RaAu intermetallic (No. 63), wavelength: 633, thickness: 10 | r2SCAN | smallest principal plasma frequency ħω_p: 3.58 eV | intermediate principal plasma energy normalized to the largest: 0.83 | reflectance at 633 nm: 53 % | −Re(ε)/Im(ε) at a wavelength of 633 nm: 0.50 | lightness L*: 73 | a* (redness/greenness): 4
Cu8AlGe (P21), wavelength: 633, thickness: 10 | r2SCAN | smallest principal plasma frequency ħω_p: 3.80 eV | intermediate principal plasma energy normalized to the largest: 0.94 | reflectance at 633 nm: 67 % | −Re(ε)/Im(ε) at a wavelength of 633 nm: 0.42 | lightness L*: 86 | a* (redness/greenness): -1
Na3Sc3Zr2O6N2 (R-3m) | r2SCAN+rVV10 | smallest principal plasma frequency ħω_p: 0.04 eV | intermediate principal plasma energy normalized to the largest: 1 | solar absorptance of a flat surface: 58 % | daylight transmittance at a film thickness of 10 nm: 81 % | −Re(ε)/Im(ε) at a wavelength of 633 nm: 0.00 | reflectance at 633 nm: 10 %
H1 Hf3 N4 (No. 99) | r2SCAN | smallest principal plasma frequency ħω_p: 5.07 eV | intermediate principal plasma energy normalized to the largest: 1 | solar absorptance of a flat surface: 50 % | daylight transmittance at a film thickness of 10 nm: 86 % | −Re(ε)/Im(ε) at a wavelength of 633 nm: 0.00 | reflectance at 633 nm: 7 %